Simulation summary

a-SiO<sub>2</sub> (4.1 OH/nm²), W(CO)6 adsorbed on a full inhibitor layer of (dimethylamino)trimethylsilane (bound by SiMe3(NMe2) + H* → SiC3H9* + C2H7N; 2.8 per nm²), less one molecule per cell,, supercell area of 1.45 nm² | r2SCAN+rVV10 (remark: not checked against measurements; one patch of a glass that a learned potential made; the slab has a lower form) | E<sub>ads</sub> of the molecule (negative = bound) -0.61 eV